Calculated properties

According to MACE-MPA-0 (machine-learned potential), ScInO in R-3m has a lowest optical phonon frequency at Γ (imaginary shown as negative) of 46.22 1/cm.
At the HSE level, the MnPt6Ni5(001) surface in P2/m (6.5-Å-thick slab) (remark: doubtful: it includes the strain energy of another functional's geometry) shows a surface energy γ of 1.44 J m⁻².
According to HSE, P on the Mg site (PMg) in rocksalt MgSe (1 in every 16 substituted) has a calculated energy gap between occupied and unoccupied states of 1.282 eV, a net spin magnetic moment per cell of 1 μ_B and a highest spin magnetic moment among all atomic sites of 0.354 μ_B.
According to GGA-PBEsol, a slab cut parallel to the (100) plane of Cr5Mn (t_film ≈ 13 Å, surface ∥ parent {100}_cubic, outermost Cr → Ti) has an average nearest-neighbor distance ⟨dNN⟩ of 2.431 Å, a separation of the outermost nuclei along the surface normal of 11.48 Å and a distance from a substituent to the closest unsubstituted atom of the slab of 2.500 Å.
At the HSE level, Cd on the Si site (CdSi) in CdI2-type SiS2 (1 in every 9 substituted) (remark: doubtful: it includes the strain energy of another functional's geometry) shows an energy of substitution of 3.45 eV.
At the PBEsol+DMFT level, MnVP2O8F2 in P-1 shows a largest screened d-shell local moment in the paramagnetic phase of 3.915 μ_B and a max. instantaneous d moment of 4.000 μ_B.
At the PBEsol+DMFT level, N substituting for C in Mn2ZnC in P63/mmc (25% N) shows a largest screened d-shell local moment in the paramagnetic phase of 2.132 μ_B and a max. instantaneous d moment of 2.753 μ_B.
At the MACE-MPA-0 (machine-learned potential) level, the RhPdAs(10-10) surface in P-62m (5.6-Å-thick slab) shows a surface energy γ of 1.22 J m⁻².
According to rev-vdW-DF2, a neutral missing S atom (VS) (site 3 of 3) in WMoS3Te in R3m (24 atoms per supercell) has a net spin magnetic moment per cell of 0.017 μ_B and a highest spin magnetic moment among all atomic sites of 0.004 μ_B.
At the HSE level, the CaPdSeO6(11-20) surface in P312 (10.0-Å-thick slab) shows an average nearest-neighbor distance ⟨dNN⟩ of 1.833 Å, a distance between the top and bottom atomic planes of the slab of 9.366 Å and a smallest interatomic separation of 1.635 Å.
According to r²SCAN, TiNb3C2P2 in P3m1 has a lattice constant a of 3.277 Å and a c of 11.51 Å.
At the HSE level, K2OsBr6 in C2/m shows a lattice constant a of 12.59 Å, a lattice parameter b of 7.575 Å, a c of 7.720 Å, a density of 4.233 g/cm3, an average nearest-neighbor distance ⟨dNN⟩ of 2.695 Å and a β (conventional cell) of 127.2 deg.
According to HISS, a neutral Al antisite on the Sn site (AlSn) in La5Al2Sn in I4/mcm (32 atoms per supercell) has a DOS near EF (about ±0.4 eV) of 0.757 states/eV per atom.
According to GAM, the (11-20) surface of WMo2Ru3 in P-6m2 (6.9 Å film) has a work function φ of 4.00 eV.
According to GGA-PBEsol, a neutral missing Ga atom (VGa) (next to 4 P) in Ga5AlN3P3 in Cm (36 atoms per supercell) has a DOS near EF (about ±0.4 eV) of 0.083 states/eV per atom.
According to MS-PBEl, PdAu6In in Fmmm has a DOS near EF (about ±0.4 eV) of 0.338 states/eV per atom.
At the GGA-PBEsol level, Ag on the Sc site (AgSc) (15-fold site) in Sc5Ge3 in P63/mcm (1 in every 20 substituted) shows a DOS near EF (about ±0.4 eV) of 0.682 states/eV per atom.
At the r2SCAN+D3(BJ)-ATM+SOC level, Zr13Re2Te12 in P1 (near configuration) shows a DOS near EF (about ±0.4 eV) of 0.569 states/eV per atom.
At the BEEF-vdW level, a neutral Pt vacancy in Fe4PtPd3 in Cmmm (32-atom cell) shows a DOS near EF (about ±0.4 eV) of 0.778 states/eV per atom, an electron spin polarization in an energy window around EF of -61.42 %, a net spin magnetic moment per cell of 51.29 μ_B and a highest spin magnetic moment among all atomic sites of 2.925 μ_B.
At the r²SCAN level, Sr2MnTe2F2 in P-4m2 shows a highest spin magnetic moment among all atomic sites of 4.409 μ_B.
At the PBEsol+DMFT level, the Ta2NbO6(001) surface in P42/mnm (13.0-Å-thick slab) shows a largest screened d-shell local moment in the paramagnetic phase of 0.485 μ_B, a max. instantaneous d moment of 1.547 μ_B and a mass enhancement m*/m of 1.257.
At the GGA-PBEsol level, W5Mo in P4/mmm shows a ΔEf of 0.00 eV per atom.
According to GGA-PBEsol, the Sr3Al2Sn4(010) surface in C2/m (9.1-Å-thick slab) has a work function φ of 3.49 eV.
At the HSE level, the K2CdO2(010) surface in Pbcn (9.2-Å-thick slab) shows a calculated smallest valence-to-conduction band gap at the same k-point of 2.122 eV.